First-principles data

Within r²SCAN+D3(BJ), Al2 In2 Se3 Te1 (Pm) is found to have an electron effective mass of 0.33 electron masses. Within r²SCAN+rVV10, a (11-20)-oriented Al1 In1 P1 Sb1 surface (R3m) (8.4 Å thick film) is found to have a computed band gap of 1.2 eV. The (110) surface of MgSnSb2 (I-42d) (9.2 Å film) was studied in LDA, where its electron affinity equals 4.6 eV. Br2 Cl2 Cs1 H2 Rb1 (C2) was studied in r²SCAN, where its shear modulus (Hill average) equals 5.35 GPa, its Young's modulus (Hill average) equals 13.97 GPa, its energy of mixing from CsRbH2Cl4 and CsRbH2Br4 in the I422 structure equals -5.139 meV/atom, its Poisson's ratio (Hill average) equals 0.306, its longitudinal speed of sound in a polycrystal equals 2.515 km/s and its transverse speed of sound in a polycrystal equals 1.330 km/s.